Computed values

Cd1 S2 Zn1 (space group P-4m2) (external pressure of 1 GPa) was studied in r2SCAN, where its lattice constant a equals 3.936 Å, its lattice constant c equals 5.689 Å, its density equals 4.559 g/cm³, its mean distance to the nearest neighbour equals 2.387 Å, its shortest distance from S to its first shell of neighbours equals 2.343 Å and its longest distance from S to its first shell of neighbours equals 2.519 Å.